## C (space group Fd-3m), Au on C's site, charge -1, spin 1, about C3v symmetry, nucleus: C with 4 C at 1.51 to 1.55 Å, 3.99 Å from the atom with the most spin, mean of 3 alike
DD-PBE0 on HSE06 geometries results
isotropic ¹³C hyperfine coupling constant: 10.9 MHz
¹³C anisotropic hyperfine parameter b (A∥ = a + 2b): 1.20 MHz
net spin within the atom's Voronoi cell: 0.019 electrons

## beta-SiC, gold substitutional on silicon, 3C polytype, charge -1, spin 1, about C3v symmetry, nucleus: C with 4 Si at 1.87 to 1.89 Å, 4.82 Å from the atom with the most spin, mean of 3 alike
r2SCAN on HSE06 geometries results
remark: the ground state is unsure; in a test radical the isotropic part was over 25% off the all-electron value
isotropic ¹³C hyperfine coupling constant: 3.48 MHz
¹³C anisotropic hyperfine parameter b (A∥ = a + 2b): 1.16 MHz